First-principles data

| Compound | Space group | Case | Functional | Remark | Result |
|---|---|---|---|---|---|
| As2 O1 Sr4 | #139 | (103)-oriented surface, a half-occupied layer of Sr termination above As, from the bulk band edges | HSE06 hybrid DFT | - | electron affinity 0.28 eV |
| Cu2O (cuprous oxide) | #224 | sodium atom occupying a copper lattice site complexed with a sodium atom occupying a copper lattice site | HSE06 hybrid DFT | - | binding energy (positive if they attract) (Na_Cu(0) + Na_Cu(0) → Na_Cu–Na_Cu(0)) 0.08 eV |
| Al3 Hf3 N1 | #227 | dilute Cu impurity | r2SCAN meta-GGA | it replaces Al | heat of solution at saturation -0.42 eV; change of volume -3.6 Å³ per solute atom |
| GeTeSe | P1 | - | r2SCAN+rVV10 | - | volume 30.9 Å³/atom |
| Co1 Pd5 | #65 | (010)-oriented surface, 2 Pd termination above CoPd | r2SCAN meta-GGA | - | tensile surface stress averaged over directions 2.1 N/m |
| Nb | Im-3m | Ga migration by the vacancy mechanism, bcc, on Nb's site, paired with a vacancy of Nb | r2SCAN meta-GGA | - | migration barrier (in all three dimensions) 0.77 eV; top of the highest hop in which the guest moves 0.77 eV; activation energy of diffusion 3.20 eV; vacancy formation energy 2.82 eV; solute-vacancy binding energy (positive if they attract) 0.39 eV |
| Ca2 Ga3 Rh2 Sn1 | #8 | (001)-oriented surface, Ga termination above Rh and, on the other side, Sn termination above CaRh | r2SCAN meta-GGA | - | mean surface energy 1.08 J/m²; mean tensile surface stress averaged over directions 0.9 N/m |
| RbCuO | I4/mmm | (001) surface, ending in RbCuO over RbCuO, from the bulk band edges | r2SCAN meta-GGA | - | electron affinity 1.73 eV |
| Au1 Cd1 Cs1 S2 | #67 | (010)-oriented surface, a half-occupied layer of Cs termination above S | r2SCAN+rVV10 | - | tensile surface stress averaged over directions -0.1 N/m |
| In2 S2 Te1 | #109 | (001)-oriented surface, a half-occupied layer of In termination above Te, from the bulk band edges | r2SCAN+rVV10 | - | electron affinity 3.53 eV |
| P6 Rb4 Se18 Th2 | #2 | electron self-trapping | r2SCAN+rVV10 | the carrier may be free | trapping energy 0.33 eV; level below conduction band 0.90 eV; distortion energy 0.57 eV |
| Al5 Ga1 Rh6 | #65 | (021)-oriented surface, Ga termination above Rh | r2SCAN meta-GGA | - | work function 4.58 eV |
| C24H24Cl6Cu2N4O8 | P-1 | (001) surface, ending in H (out of CuO2H3) over C, N, H (out of CH), C (out of CCl), N, CH, C, C, C (out of CCl) and H, from the bulk band edges | r2SCAN+rVV10 | - | ionization energy 5.43 eV |
| Be1 Mg1 S2 | #122 | lithium atom occupying a magnesium lattice site | r2SCAN with HSE06 band edges | - | transition level above valence band (0/-1) 1.00 eV; transition level below conduction band (0/-1) 3.18 eV |
| SbS2 | C2/m | Sb vacancy, in the growth that favours it most | r2SCAN+rVV10 with HSE06 band edges | further charges may be stable | formation energy with Fermi level in mid gap 1.23 eV |
| Pd3 Rb2 Se4 | #70 | nitrogen atom occupying a selenium lattice site | r2SCAN+rVV10 with HSE06 band edges | - | transition level above valence band (+1/0) 0.06 eV; transition level below conduction band (+1/0) 1.57 eV; transition level above valence band (0/-1) 0.99 eV; transition level below conduction band (0/-1) 0.64 eV |
| MgZn7O8 | Cm | interstitial Mg, in the growth that favours it most | r2SCAN with HSE06 band edges | further charges may be stable | formation energy with Fermi level at valence band top (charge +2) -1.72 eV; formation energy with Fermi level at valence band top (charge +1) 0.92 eV; formation energy with Fermi level at valence band top (charge 0) 3.69 eV |
| Cd1 In1 Sb1 Te1 | #160 | (10-11)-oriented surface, Te termination above In and, on the other side, Cd termination above Sb | r2SCAN+rVV10 | - | mean surface energy 0.63 J/m²; mean tensile surface stress averaged over directions 0.2 N/m |
| Zn2SnSiN4 | Pmn21 | Al on Zn's site, in equilibrium with the phases into which the crystal would decompose | r2SCAN with HSE06 band edges | - | formation energy with Fermi level in mid gap 0.12 eV |
| ordered ZnTe0.125Se0.875 | #216 | neutral zinc vacancy defect, site 16e at 0.13 0.13 0.13, Zn-rich | r2SCAN meta-GGA | - | formation energy 3.15 eV |
| SrZrxHf1−xO3 (x = 0.125) | #62 | configurationally random alloy | r2SCAN meta-GGA | - | volume 13.7 Å³/atom |
| Ba1 Bi1 O6 Sb1 | #163 | nitrogen atom occupying an oxygen lattice site, in equilibrium with the phases into which the crystal would decompose | r2SCAN with HSE06 band edges | - | formation energy with Fermi level at valence band top (charge +3) 2.32 eV; formation energy with Fermi level at valence band top (charge +2) 2.97 eV; formation energy with Fermi level at valence band top (charge +1) 4.47 eV; formation energy with Fermi level at valence band top (charge 0) 6.61 eV; formation energy with Fermi level at valence band top (charge -1) 9.02 eV |
| LaCo2AsN | Cmcm | (001) surface, ending in half a plane of LaAs over Co | r2SCAN meta-GGA | - | outer atoms move out from slab middle (La) -0.05 Å; outer atoms move out from slab middle (As) 0.11 Å |
| Sc1 Ti2 | #63 | (001)-oriented surface, Sc1 Ti2 termination above Sc1 Ti2 | r2SCAN meta-GGA | - | surface energy 1.69 J/m2 |